Simulation summary

Formula	Symmetry	Case	Functional	Ionization potential [eV]
monoclinic Lu1 Nb1 O4	P2/c, no. 13	(001) surface, thickness t = 7.8 Å	HSE06@PBE	8.51